Re₃SnS₄Te₄ [R3m, rhombohedral] by GGA-PBEsol => energy of formation -0.34 eV per atom
Zr₆NiSe₂ [P-62m, hexagonal] by optPBE-vdW => energy of formation -0.72 eV per atom
InAl₅As₃Bi₃ [P3m1, trigonal] by MACE-MPA-0 (machine-learned potential) => energy of formation -0.11 eV per atom
Sr₃Ca₃SeTeS₄ [C2, monoclinic] by GGA-PBEsol => energy of formation -2.05 eV per atom
ScPo [P6₃/mmc, hexagonal] by r²SCAN => energy of formation -0.82 eV per atom
ZnBi₂Se₄ [R3m, rhombohedral] by r2SCAN+rVV10 (remark: doubtful: it includes the strain energy of another functional's geometry) => energy of formation -0.36 eV per atom
NbMn₃Ga₂C₂ [P3m1, trigonal], spins ferromagnetic by GGA-PBEsol => energy of formation -0.27 eV per atom
NbVF6 [I4/mmm] by BEEF-vdW (remark: doubtful: it includes the strain energy of another functional's geometry) => energy of formation -2.93 eV per atom
Cs2PbF2Br4 [C2/m] by HSE => energy of formation -1.66 eV per atom
IrRe₃ [Pm-3m, cubic] by PET-OMat-S (machine-learned potential) => energy of formation -0.09 eV per atom
ZnRhH6 [R-3] by GGA-PBEsol => energy of formation 0.22 eV per atom
MgFeSn2O6 [R3] by r2SCAN+rVV10 (remark: doubtful: it includes the strain energy of another functional's geometry) => energy of formation -1.98 eV per atom
Au2SnSb [P-6m2] by HSE (remark: doubtful: it includes the strain energy of another functional's geometry) => energy of formation -0.08 eV per atom
Mg₂ZnHg₄Te₇ [R3m, rhombohedral] by AM05 (remark: doubtful: it includes the strain energy of another functional's geometry) => energy of formation -0.37 eV per atom
ScZr₄TiGe₄ [P4/m, tetragonal] by optB86b-vdW (remark: doubtful: it includes the strain energy of another functional's geometry) => energy of formation -0.81 eV per atom
PrLuSe₃ [Cmcm, orthorhombic] by GGA-PBEsol => energy of formation -1.84 eV per atom